Calculated properties

| compound | space group | system | functional | remark | result |
|---|---|---|---|---|---|
| β-trisilicon tetranitride | - | vacancy-vacancy pair (V$_{N}$–V$_{Si}$), N sublattice position coordinated by 3 Si atoms, mean separation 1.74 Å, total spin magnetization 0 μB (charge state -1), 1 μB (charge state -2), metastable state of the -2 defect | DFT-HSE06 | one charge is never the lowest (negative U) | mass-weighted displacement ΔQ between the charge states (-1/-2) 4.17 amu^½ Å; largest displacement of an atom between the charge states (-1/-2) 0.93 Å |
| amorphous InGaZnO4 of low density (5.53 g/cm³) | - | Ga atom (neighbours O at 1.81, 1.85, 1.85 and 1.86 Å; nearest metal Zn at 2.69 Å; 2.07 Å from the defect) at an O vacancy (charge +2; the missing O was bonded to 3 Ga and 1 Zn; nearest metals Ga at 2.1 Å, Zn at 2.3 Å, Ga at 2.4 Å, Ga at 2.4 Å and Ga at 3.1 Å) | LAK on r²SCAN geometries | such values missed their lab check; a learned potential made the glass | quadrupole coupling C_Q of ⁷¹Ga -9.8 MHz; field-gradient asymmetry η 0.71 |
| otherwise chlorine-covered, 2×1-reconstructed (001) surface of silicon | - | reaction SbH3(g) → SbH2* + H* (dissociative adsorption) at the two atoms of one dimer (bare Si and bare Si), simulation cell of area 2.36 nm² | HSE06-D3(BJ)//r²SCAN+rVV10 with a ωB97M-V cluster correction | not checked against measurements | adsorption energy before reaction (negative if bound) -1.25 eV; reaction energy (from the separated reactants to the product) -2.92 eV |
| reaction Ni(cyclo[C(CHCH3)CHCHCHCH])(EtCp)* → Ni(EtCp)* + cyclo[C(CHCH3)CHCHCHCH]* on Si-terminated NiSi2(111) | - | - | optB88-vdW//rev-vdW-DF2 | the same calculation in rev-vdW-DF2 missed its lab check | activation barrier from the adsorbed reactant 0.15 eV |
| rearranged form of amorphous SiO2 with F | - | one impact of a neutral 25 eV H atom, incident along the normal, aimed at a point 0.1 Å from the highest Si atom, on a line that passes 0.89 Å from F 0.8 Å above the top and 0.10 Å from Si 0.4 Å below the top, slab at 0 K, at the moment of the greatest force on the projectile | r²SCAN+rVV10 on r²SCAN geometries | not checked against measurements; one trajectory, not a mean; a learned potential made the glass | potential energy (relative to the slab at rest and the projectile far away) 18.67 eV |
| thermal IrSi ALD on IrSi(011) (Si termination, b < a < c) with Ir(CH$_{2}$CHCH$_{2}$)(CO)$_{3}$ precursor followed by Si$_{2}$H$_{6}$ co-reactant | - | doses: 10 Pa for 2 s then 100 Pa for 10 s, with 5 s purges | a mean-field microkinetic model on optB88-vdW//rev-vdW-DF2 (worse than guessing on published processes) | this model missed its lab check; growth from the precursor alone may be false; the model has no sink for the precursor's carbon, so any that stays limits growth; self-limited growth, off the film's composition, with solid SiC favoured | net Ir growth per cycle (200 °C) 0.31 atoms/nm²; net Si growth per cycle (200 °C) 0.52 atoms/nm² |
| amorphous TiO$_{2}$ with 4.1 OH/nm² | - | reaction O-H* + Ru(dmpd)2 → O-Ru(dmpd)* + Hdmpd (Ru(dmpd)2 = bis(2,4-dimethylpentadienyl)ruthenium), supercell area of 1.46 nm² | optB88-vdW//r²SCAN+rVV10 | r2SCAN+rVV10 missed its lab check on barriers; one patch of a glass that a learned potential made | activation barrier (from the adsorbed state) 0.55 eV; transition-state energy (relative to the separated reactants) -0.93 eV |
| reaction SiH$_{2}$(OH)-SiH$_{3}$ + HF$_{2}$⁻ (Si-Si cleavage, aqueous, Si cluster model) | - | explicit solvation by 3 further H2O, 1 mol dm⁻³ etchant, associative mechanism as an alternative to the lowest route found | ωB97M-V/C-PCM//B3LYP-D4 | this method missed its lab check | Gibbs energy barrier at 25 °C (largest rise from the reactants or any minimum reached first) 62.7 kJ/mol |
| MoF$_{3}$ adsorbed on the Mo(321) surface | - | - | detailed balance with unit sticking on optB88-vdW//rev-vdW-DF2 | the same calculation in rev-vdW-DF2 missed its lab check on binding energies; some starts fell apart, so it may be short-lived | log10 of the desorption rate constant in s⁻¹ (200 °C) -35.6; log10 of the desorption rate constant in s⁻¹ (300 °C) -26.3; log10 of the desorption rate constant in s⁻¹ (400 °C) -19.8 |
| (111)-oriented CoSi$_{2}$ with a bare surface ending in the atomic planes Si, Co, Si | - | Cl atom (bonded to Si and Co of the surface) of reacted InCl3 (split into Cl2In (on Co and Si) and Cl (on Co and Si)), areal coverage of 0.91 per square nanometer | PBEsol ΔSCF on r²SCAN+rVV10 geometries | its lab check passed, but had no case like this; other products may be lower | core-level Cl 2p3/2 binding energy (from the Fermi level, calibrated to one measured line) 198.85 eV |
| Ru (0001), bare | - | triethylaluminium adsorbed on a full inhibitor layer of aniline (bound by aniline → C6H6N* + ½ H2; 1.9 per nm²), supercell area of 1.57 nm² | transition-state theory on r²SCAN+rVV10 | not checked against measurements; with estimated vibrations | Arrhenius activation energy of molecular desorption (250 °C) 1.93 eV; log10 of the prefactor of molecular desorption in s⁻¹ (250 °C) 19.9; log10 of the rate constant of molecular desorption in s⁻¹ (150 °C) -3.1; log10 of the rate constant of molecular desorption in s⁻¹ (250 °C) 1.3; log10 of the rate constant of molecular desorption in s⁻¹ (350 °C) 4.2 |
| surface-bound Rh(CH$_{3}$C(O)CHC(CH$_{2}$)O)(CO)$_{2}$ on rhodium (211) | - | - | RPBE//rev-vdW-DF2 | the same calculation in rev-vdW-DF2 missed its lab check | formation energy (against Rh(s), CH4(g), H2O(g) and H2(g)) 9.18 eV |
| α-aluminium oxide | R$\bar{3}$c | C-H pair (C$_{O}$–H$_{i}$), charge -1, atom: O with 4 Al at 1.80 to 2.08 Å, 2.6 Å from the defect | r²SCAN ΔSCF | such values missed their lab check | core-level O 1s binding-energy shift (relative to the perfect crystal) -0.87 eV; initial-state part of the O 1s shift (relative to the perfect crystal) -0.79 eV; final-state (screening) part of the O 1s shift (relative to the perfect crystal) -0.08 eV |
| InMe3 adsorbed on chlorinated monoclinic HfO2(-111), with 2.3 terminal Cl and 6.9 bridging Cl per nm² | - | coverage 0.76 per nm², reacted: split into InCH3 (unbound) and C2H6 (unbound), 2 In-C bonds opened and 1 C-C bond formed | r²SCAN+rVV10 | not checked against measurements; other products may be lower | reactive adsorption energy from the gas (negative if exothermic) -0.60 eV |
| W–I bond cleavage on electron attachment to gas-phase WI giving I⁻ and neutral W | - | - | B2GP-PLYP-D3(BJ)//ωB97X-D3(BJ) | not checked against measurements; a ground state's spin is unsure | thermochemical threshold energy at 0 K 0.20 eV |
| InAs (space group F-43m) doped with 6.6×10²⁰ cm⁻³ Sn occupying 3.7% of the In sublattice | - | neutral dopant repeated periodically, cell clamped at the dopant-free r2SCAN+rVV10 lattice, SO coupling ignored | HSE06 on r²SCAN geometries | not checked against measurements; the sampled k-points may miss some valleys | Fermi level above the conduction band edge (undoped host with as many electrons in jellium) 1.402 eV |
| aqueous cleavage of the Ge-S bond of Ge(OH)3-SGeH3 (a cluster model of sulfur-passivated germanium) by HF with H3O⁺ | - | 3 more waters included explicitly, 1 mol dm⁻³ etchant with its components already associated, proceeds associatively | ωB97M-V/SMD//B3LYP-D4 | this method missed its lab check; the change with temperature is unreliable | Gibbs energy barrier at 80 °C (largest rise from the reactants or any minimum reached first) 81.0 kJ/mol; log10 of the Eyring rate per bond in s⁻¹ (80 °C, 1 mol/L of preassociated etchant) 0.9 |
| bare (111)-oriented copper surface | - | ordered monolayer of the alcohol C4H10O (R-OH → RO* + ½ H2, R = butyl), 2-molecule cell, 5.21 molecules/nm² | rev-vdW-DF2 | not checked against measurements | reaction energy per molecule (from the uncoated surface and the gas, negative if favourable) -0.42 eV; reaction energy per area (from the uncoated surface and the gas, negative if favourable) -2.2 eV/nm²; work function of the uncoated surface 5.07 eV |
| wurtzite AlN with Ca on 4.17% of the cation sites and Ta on 2.08% of the cation sites | - | stress-free, one quasi-random Al45Ca2TaN48 cell, single domain | DFT-r2SCAN | the same calculation in r2SCAN+rVV10 missed its lab check | piezoelectric constant d33 6.2 pm/V; piezoelectric constant d31 -2.5 pm/V; piezoelectric constant d15 -2.8 pm/V; piezoelectric constant d33,f of a clamped film (along c) 4.58 pm/V |
| gas-phase dissociation SiF4(NHMe2)⁺ (in loosely held pieces) → SiF3(NHMe2) + F⁺ | - | - | ωB97M-V//ωB97X-D3(BJ) | not checked against measurements | dissociation energy at 0 K 15.75 eV |
| gaseous Ti(C13H28N3)(C5H5)2 (C13H28N3 has SMILES CC(C)N=C([N-]C(C)C)N(C(C)C)C(C)C) | - | from the crystal with space group P21/c, 4 formula units per primitive cell | rev-vdW-DF2 | - | dipole moment 2.20 D; mean Ti-N bond length 2.180 Å; mean Ti-C bond length 2.396 Å |
| thermal ALD of Co on Co(0001) from Co(CO)3(NO), then H2 | - | doses: 10 Pa for 2 s then 100 Pa for 10 s, with 5 s purges | a mean-field microkinetic model on rev-vdW-DF2 (worse than guessing on published processes) | this model missed its lab check; may miss an oxide, with no Hubbard U; the model has no sink for the precursor's carbon, so any that stays limits growth; no growth of Co; that may be false, as this functional puts deposition too far uphill | net Co growth per cycle (100 °C) 0.00 atoms/nm² |
| Nb$_{3}$Si | I$\bar{4}$ | cell and coordinates from the r²SCAN meta-GGA | DFT-r2SCAN | - | mean Fermi velocity 1.75 ×10⁵ m/s |
| diffusion of the Al self-interstitial along the coincidence interface of NiAl(110) with two sheets of graphene | - | matched at 9:20 surface cells, rotated by 30°, graphene strained by 0.8% and -1.2% | RPBE+D4 | the same calculation in r2SCAN missed its lab check; an idealized interface; its dispersion energy is unsure | migration barrier (along [001]) 0.71 eV; migration barrier (along [1-10]) 0.72 eV |